TiSiC2 (R3m), +2% uniaxial strain along [0001] / PET-OMat-S (machine-learned potential) / lowest optical phonon frequency at Γ (imaginary shown as negative) 159.7 cm-1
GeYSbSe4 (I-4m2) / PET-OMat-S (machine-learned potential) / lowest optical phonon frequency at Γ (imaginary shown as negative) -107.5 cm-1
HfSeTe, nanosheet, both in-plane lattice constants changed by +3% / MACE-MPA-0 (machine-learned potential) / lowest optical phonon frequency at Γ (imaginary shown as negative) 96.91 cm-1
GaAl6NAs6 (Imm2) / PET-OMAD-S+D3(BJ) (machine-learned potential) / lowest optical phonon frequency at Γ (imaginary shown as negative) 50.29 cm-1
SnSe, nanosheet / PBE / lowest optical phonon frequency at Γ (imaginary shown as negative) 148.2 cm-1
Na3CuI4 (P-43m) / r2SCAN / lowest optical phonon frequency at Γ (imaginary shown as negative) 26.01 cm-1 / mean clamped-ion dielectric constant 3.023
Cu4NF (P-43m) / PBEsol / lowest optical phonon frequency at Γ (imaginary shown as negative) -29.30 cm-1
GeZrO3 (Amm2) / PBEsol / lowest optical phonon frequency at Γ (imaginary shown as negative) -209.2 cm-1
CdCuS2 (P3m1) / PET-OMat-S (machine-learned potential) / lowest optical phonon frequency at Γ (imaginary shown as negative) 51.76 cm-1
LiTaS3 (R3c) / r2SCAN / lowest optical phonon frequency at Γ (imaginary shown as negative) 62.71 cm-1
MgNiO2 (R-3m) / PBEsol / lowest optical phonon frequency at Γ (imaginary shown as negative) 235.1 cm-1
CaPbHf2O6 (P4/mmm) / PBEsol / lowest optical phonon frequency at Γ (imaginary shown as negative) -142.3 cm-1
ordered W0.5Mo0.5O2 (P-6m2), -2% biaxial strain parallel to (0001) / PET-OMat-S+D3(BJ) (machine-learned potential) / lowest optical phonon frequency at Γ (imaginary shown as negative) 22.89 cm-1
CoRuSi2Ge2 (R-3m) / PET-OMat-S (machine-learned potential) / lowest optical phonon frequency at Γ (imaginary shown as negative) 98.22 cm-1
InOCl, nanosheet / optB88-vdW / lowest optical phonon frequency at Γ (imaginary shown as negative) 61.44 cm-1
chalcopyrite CuGaSe2 (I-42d), +1.6% biaxial strain in the (001) plane / LDA / lowest optical phonon frequency at Γ (imaginary shown as negative) 67.78 cm-1
spinel ZnCr2S4, -1% [001] uniaxial strain / PBE / lowest optical phonon frequency at Γ (imaginary shown as negative) 122.2 cm-1
Fe2Ni2N (P4/mmm) / MACE-MPA-0 (machine-learned potential) / lowest optical phonon frequency at Γ (imaginary shown as negative) 40.63 cm-1
InAlO3 (P6_3/mmc) / PET-OMat-S (machine-learned potential) / lowest optical phonon frequency at Γ (imaginary shown as negative) 91.45 cm-1
ordered RuGe0.75Si0.25 (R3) / PET-OMat-S (machine-learned potential) / lowest optical phonon frequency at Γ (imaginary shown as negative) 114.1 cm-1
BaLa3Sb3S (P-6m2) / PET-OMat-S (machine-learned potential) / lowest optical phonon frequency at Γ (imaginary shown as negative) 40.02 cm-1
Co2HfSi2 (I4/mmm), +1.6% [001] uniaxial strain / PET-OMAD-S (machine-learned potential) / lowest optical phonon frequency at Γ (imaginary shown as negative) 140.1 cm-1
PbGe9 (R3m) / MACE-MPA-0 (machine-learned potential) / lowest optical phonon frequency at Γ (imaginary shown as negative) 32.44 cm-1
ordered Ga0.2Al0.8P (R3m) / r2SCAN+D3(BJ) / lowest optical phonon frequency at Γ (imaginary shown as negative) 67.82 cm-1 / mean clamped-ion dielectric constant 7.688 / long-wavelength index of refraction (isotropic average) 2.773 / birefringence Δn (n_e − n_o) -0.008